Simulation summary

## YLuScAlO6 (R3, #146)
MACE-MPA-0 (machine-learned potential) results
Debye temperature (elastic): 523.6 K

## In2GaSb3 (Imm2)
DFT (PBE) results
remark: doubtful
Debye temperature (elastic): 200.7 K

## Ti2AuCu (P4mm, #99)
DFT (PBEsol) results
Debye temperature (elastic): 360.4 K

## In2PN (P-4m2, #115)
PET-MAD-S 1.6 (machine-learned potential) results
Debye temperature (elastic): 310.2 K

## 3C-SiC (F-43m)
Tersoff (force field) results
Debye temperature (elastic): 1130 K
experimental value: Debye temperature = 1200 K (3C)

## InAlO3 (C2/m, #12)
MACE-MPA-0+D3(BJ) (machine-learned potential) results
Debye temperature (elastic): 513.9 K

## SnGeSiN4 (P2_1/m, #11)
PET-MAD-S 1.6 (machine-learned potential) results
Debye temperature (elastic): 509.3 K

## Ba2SO5 (C2/m, #12)
SevenNet-l3i5 (machine-learned potential) results
Debye temperature (elastic): 202.5 K

## BaSrScTaO6 (F-43m, #216)
SevenNet-l3i5 (machine-learned potential) results
Debye temperature (elastic): 501.6 K

## ZrTaB2 (R-3m, #166)
DFT (PBE) results
Debye temperature (elastic): 508.6 K

## ordered Nb3Al0.5In0.5 (Pm-3, #200)
SevenNet-0 (machine-learned potential) results
Debye temperature (elastic): 315.2 K

## Si5Ge3 (P-43m)
DFT (PBE) results
Debye temperature (elastic): 483.9 K

## Sc2AlBP4 (Cm, #8)
r2SCAN meta-GGA results
Debye temperature (elastic): 369.9 K

## Ti2GeO6 (C2, #5)
SevenNet-l3i5+D3(BJ) (machine-learned potential) results
Debye temperature (elastic): 262.9 K

## AgMg2GaSe4 (Pmn21)
PET-MAD-S 1.6 (machine-learned potential) results
Debye temperature (elastic): 226.6 K

## InSc3Al2N6 (Cm)
PET-OMat-S+D3(BJ) (machine-learned potential) results
Debye temperature (elastic): 507.1 K

## Pd4Se4Te3S (P1)
PET-OMAD-S (machine-learned potential) results
Debye temperature (elastic): 208.3 K

## ordered CdTe0.25Se0.75 (P-43m, #215)
SevenNet-l3i5 (machine-learned potential) results
Debye temperature (elastic): 164.2 K

## L10 CuNi (P4/mmm)
PET-OMat-S (machine-learned potential) results
Debye temperature (elastic): 407.6 K

## Ba3Zr2TiO9 (P-3m1, #164)
MACE-MPA-0+D3(BJ) (machine-learned potential) results
Debye temperature (elastic): 527.7 K

## ordered Ba0.5Sr0.5Zr0.5Ti0.5O3 (F-43m, #216)
PBE+U results
Debye temperature (elastic): 580.5 K

## ordered TiSn0.5Ge0.5O4 (Immm, #71)
MACE-MPA-0 (machine-learned potential) results
Debye temperature (elastic): 648.4 K

## VNbC2 (C2/m, #12)
PET-OMAD-S (machine-learned potential) results
Debye temperature (elastic): 727.8 K

## ordered HgTe0.5Se0.5 (P-4m2, #115)
SevenNet-l3i5 (machine-learned potential) results
Debye temperature (elastic): 125.0 K

## Si7GeC3Sn3 (Cm, #8)
PET-MAD-S 1.6 (machine-learned potential) results
Debye temperature (elastic): 430.0 K

## WHf3O8 (C222, #21)
MACE-MPA-0 (machine-learned potential) results
Debye temperature (elastic): 321.3 K

## Ga2Te2S (Cc, #9)
DFT (PBE) results
Debye temperature (elastic): 180.8 K

## Na8Mg3InPb4 (P-6m2)
PET-OMAD-S (machine-learned potential) results
Debye temperature (elastic): 187.9 K

## Si3C5 (P-43m, #215)
r2SCAN meta-GGA results
Debye temperature (elastic): 1316 K

## NaAgSc2Te2Se2 (P4/mmm, #123)
PET-MAD-S 1.6 (machine-learned potential) results
Debye temperature (elastic): 281.2 K

## Al4PSb3 (Amm2)
PET-OMAD-S (machine-learned potential) results
Debye temperature (elastic): 299.9 K

## ordered In0.5Ga0.5N (P-4m2, #115)
DFT (PBE) results
Debye temperature (elastic): 463.1 K